Relaxed structures from a DFT study of the reaction N-H* + AlMe2(OiPr) → N-AlMe(OiPr)* + CH4 (first ligand exchange) on TiN(111), with a full layer of NH in the places of the next N

They can include metastable forms and reference structures, such as a clean host or a free molecule. Learned potentials proposed many of the starting structures, and made any amorphous part.

A slab (AlC4H21N48O13Ti48), relaxed in r2SCAN+rVV10 with the first 48 atoms held:
135
Lattice="10.3475 0 0 -5.1737 8.9612 0 0 0 27.5" pbc="T T F"
O 1.725 0 6
O 6.898 0 6
O -0.862 1.494 6
O 4.312 1.494 6
O 1.725 2.987 6
O 6.898 2.987 6
O -0.862 4.481 6
O 4.312 4.481 6
O -3.449 5.974 6
O 1.725 5.974 6
O -0.862 7.468 6
O 4.312 7.468 6
Ti 3.449 0 6.95
Ti 8.623 0 6.95
Ti 0.862 1.494 6.95
Ti 6.036 1.494 6.95
Ti -1.725 2.987 6.95
Ti 3.449 2.987 6.95
Ti 0.862 4.481 6.95
Ti 6.036 4.481 6.95
Ti -1.725 5.974 6.95
Ti 3.449 5.974 6.95
Ti -4.312 7.468 6.95
Ti 0.862 7.468 6.95
N 0 0 8.17
N 5.174 0 8.17
N 2.587 1.494 8.17
N 7.761 1.494 8.17
N 0 2.987 8.17
N 5.174 2.987 8.17
N -2.587 4.481 8.17
N 2.587 4.481 8.17
N 0 5.974 8.17
N 5.174 5.974 8.17
N -2.587 7.468 8.17
N 2.587 7.468 8.17
Ti 1.725 0 9.389
Ti 6.898 0 9.389
Ti -0.862 1.494 9.389
Ti 4.312 1.494 9.389
Ti 1.725 2.987 9.389
Ti 6.898 2.987 9.389
Ti -0.862 4.481 9.389
Ti 4.312 4.481 9.389
Ti -3.449 5.974 9.389
Ti 1.725 5.974 9.389
Ti -0.862 7.468 9.389
Ti 4.312 7.468 9.389
N 3.454 0.006 10.615
N 8.624 0 10.608
N 0.865 1.495 10.615
N 6.033 1.497 10.617
N 3.449 2.988 10.612
N 8.622 2.983 10.611
N 0.859 4.475 10.615
N 6.034 4.479 10.608
N -1.723 5.973 10.61
N 3.447 5.975 10.61
N -4.306 7.471 10.604
N 0.862 7.466 10.608
Ti 2.597 1.501 11.841
Ti 7.761 1.487 11.839
Ti -0.013 2.977 11.842
Ti 5.166 2.989 11.845
Ti 2.581 4.479 11.838
Ti 7.758 4.472 11.818
Ti 0.006 5.979 11.837
Ti 5.184 5.984 11.82
Ti -2.585 7.476 11.828
Ti 2.577 7.476 11.826
Ti 0.01 8.952 11.832
Ti 5.174 8.955 11.832
N -0.855 4.474 13.045
N 4.311 4.474 13.047
N -3.447 5.973 13.037
N 1.72 5.984 13.047
N -0.859 7.478 13.048
N 4.312 7.468 13.033
N 1.726 0.002 13.052
N 4.305 1.507 13.064
N 9.48 1.48 13.059
N 1.731 2.989 13.068
N 6.9 2.984 13.052
N 1.719 8.956 13.061
Ti 8.64 0.01 14.246
Ti -1.725 5.969 14.247
Ti 3.483 5.963 14.208
Ti 3.456 0.004 14.291
Ti 0.857 1.49 14.289
Ti 6.032 1.491 14.286
Ti 8.618 2.981 14.297
Ti 0.879 4.479 14.306
Ti 6.038 4.494 14.291
Ti -4.302 7.467 14.286
Ti 0.857 7.467 14.296
Ti 3.413 3.052 14.396
N -2.582 4.48 15.348
N -0.016 5.969 15.333
N 5.205 5.979 15.307
N -2.578 7.465 15.344
N 5.173 -0.001 15.366
N 2.583 1.493 15.368
N 7.761 1.473 15.36
N -0.01 2.986 15.356
N 5.18 2.993 15.359
N 2.589 4.527 15.383
N 5.166 8.945 15.358
N 2.538 7.333 15.541
H 2.862 8.013 16.234
H -0.17 6.002 16.334
H 5.019 6.031 16.32
H 2.565 1.478 16.382
H 7.774 1.516 16.374
H 0.027 3.006 16.37
H 5.193 3.016 16.373
H -2.587 4.521 16.362
H -2.597 7.433 16.358
H 5.186 8.907 16.373
H 0.018 8.95 16.38
Al 2.419 5.789 16.782
O 3.89 6.117 17.704
H 0.257 4.782 17.916
H 5.699 4.179 18.122
C 1 5.551 18.15
H 4.061 3.57 18.444
H 0.447 6.476 18.354
H 6.295 6.566 18.692
C 4.858 4.217 18.823
C 4.362 5.654 18.941
H 1.455 5.262 19.103
C 5.473 6.58 19.415
H 5.104 7.604 19.492
H 3.55 5.679 19.686
H 5.194 3.826 19.786
H 5.864 6.276 20.388

A slab (AlC4H21N48O13Ti48), relaxed in r2SCAN+rVV10 with the first 48 atoms held:
135
Lattice="10.3475 0 0 -5.1737 8.9612 0 0 0 27.5" pbc="T T F"
O 1.725 0 6
O 6.898 0 6
O -0.862 1.494 6
O 4.312 1.494 6
O 1.725 2.987 6
O 6.898 2.987 6
O -0.862 4.481 6
O 4.312 4.481 6
O -3.449 5.974 6
O 1.725 5.974 6
O -0.862 7.468 6
O 4.312 7.468 6
Ti 3.449 0 6.95
Ti 8.623 0 6.95
Ti 0.862 1.494 6.95
Ti 6.036 1.494 6.95
Ti -1.725 2.987 6.95
Ti 3.449 2.987 6.95
Ti 0.862 4.481 6.95
Ti 6.036 4.481 6.95
Ti -1.725 5.974 6.95
Ti 3.449 5.974 6.95
Ti -4.312 7.468 6.95
Ti 0.862 7.468 6.95
N 0 0 8.17
N 5.174 0 8.17
N 2.587 1.494 8.17
N 7.761 1.494 8.17
N 0 2.987 8.17
N 5.174 2.987 8.17
N -2.587 4.481 8.17
N 2.587 4.481 8.17
N 0 5.974 8.17
N 5.174 5.974 8.17
N -2.587 7.468 8.17
N 2.587 7.468 8.17
Ti 1.725 0 9.389
Ti 6.898 0 9.389
Ti -0.862 1.494 9.389
Ti 4.312 1.494 9.389
Ti 1.725 2.987 9.389
Ti 6.898 2.987 9.389
Ti -0.862 4.481 9.389
Ti 4.312 4.481 9.389
Ti -3.449 5.974 9.389
Ti 1.725 5.974 9.389
Ti -0.862 7.468 9.389
Ti 4.312 7.468 9.389
N 3.448 0.004 10.61
N 8.623 0 10.612
N 0.861 1.491 10.614
N 6.039 1.495 10.615
N -1.72 2.984 10.615
N 3.45 2.987 10.61
N 0.863 4.482 10.609
N 6.04 4.477 10.604
N -1.723 5.975 10.609
N 3.446 5.974 10.609
N 0.859 7.474 10.611
N 6.032 7.469 10.61
Ti 5.163 0.012 11.835
Ti 10.34 0 11.846
Ti 2.584 1.497 11.84
Ti 7.769 1.489 11.841
Ti 0.015 2.995 11.835
Ti 5.176 2.997 11.838
Ti -2.586 4.477 11.827
Ti 2.581 4.472 11.828
Ti 0.005 5.971 11.831
Ti 5.179 5.964 11.822
Ti -2.591 7.476 11.814
Ti 2.584 7.472 11.833
N -0.86 4.473 13.048
N 4.311 4.482 13.041
N -3.447 5.976 13.035
N 1.722 5.964 13.042
N -0.859 7.475 13.038
N 4.31 7.472 13.048
N 1.728 0.004 13.053
N 4.306 1.507 13.059
N 9.479 1.479 13.066
N 1.72 2.997 13.065
N 6.9 2.982 13.053
N 1.731 8.959 13.063
Ti 3.462 2.98 14.247
Ti 3.485 5.985 14.22
Ti 3.446 0.009 14.297
Ti 0.858 1.499 14.29
Ti 6.028 1.492 14.294
Ti 8.623 2.98 14.288
Ti 0.847 4.494 14.306
Ti 6.044 4.474 14.281
Ti -1.723 5.98 14.263
Ti -4.302 7.466 14.275
Ti 0.882 7.471 14.288
Ti 3.418 8.901 14.389
N -2.588 4.482 15.344
N -0.037 5.983 15.303
N 5.197 5.972 15.316
N -2.586 7.469 15.349
N 2.585 1.517 15.364
N 7.756 1.493 15.367
N -0.001 2.989 15.362
N 5.165 3 15.359
N 2.584 7.425 15.378
N -5.167 8.955 15.363
N -0.01 8.957 15.354
N 2.527 4.635 15.565
H 2.792 3.906 16.233
H 5.207 5.96 16.329
H 0.002 6.07 16.329
H 2.609 1.45 16.377
H 7.742 1.489 16.382
H 0.021 3.008 16.376
H 5.196 2.986 16.373
H -2.57 4.515 16.358
H -2.56 7.44 16.364
H 0.054 8.842 16.363
H -5.141 8.929 16.377
Al 2.484 6.204 16.806
O 0.995 6.435 17.715
H 4.513 5.132 18.106
H 4.653 6.884 18.11
C 3.93 6.061 18.163
H -0.122 4.086 18.353
H -1.497 6.197 18.585
H 1.583 4.078 18.848
C 0.608 6.006 18.997
C 0.595 4.484 19.078
H 3.514 6.095 19.174
H -0.744 7.673 19.21
C -0.766 6.586 19.301
H 1.321 6.388 19.745
H 0.307 4.137 20.073
H -1.098 6.326 20.308
